Computed values

## Zn3Pt2Sr [P6/mmm], neutral strontium self-interstitial, 36-atom cell
DFT (PBEsol) results
near-Fermi-level density of states (DOS, window half-width ≈ 0.4 eV): 0.402 states/eV per atom

## ZrHfAsP [P-3m1]
r2SCAN meta-GGA results
near-Fermi-level density of states (DOS, window half-width ≈ 0.4 eV): 0.266 states/eV per atom

## CoRu3La2 [R-3m], barium substituting for lanthanum, 1 in 8
DFT (PBEsol) results
near-Fermi-level density of states (DOS, window half-width ≈ 0.4 eV): 1.387 states/eV per atom
near-E_F spin polarization: -25.22 %
net spin magnetic moment per cell: 3.804 μ_B
largest local spin magnetic moment μ_spin: 0.968 μ_B

## Sn3InLa3 [P-1], neutral vacancy on the lanthanum sublattice (7-fold site), 28-atom cell
DFT (PBEsol) results
near-Fermi-level density of states (DOS, window half-width ≈ 0.4 eV): 0.697 states/eV per atom